Simulation summary

## H-containing As vacancy near the interface of Al2O3 on an In-terminated InAs(001) surface, 2.0 Å below interface 1 on the InAs side, top Al2O3/cation-terminated InAs(001) interface
hybrid DFT (HSE06) results
remark: one site in one model; one charge is only metastable; the passivant doesn't stay bonded at the defect; includes a wider rearrangement of the stack; its depth differs with its charge; this method missed its lab check
defect transition level (+2/-2) above EV of InAs: 0.45 eV
defect transition level (-1/-2) above EV of InAs: -0.42 eV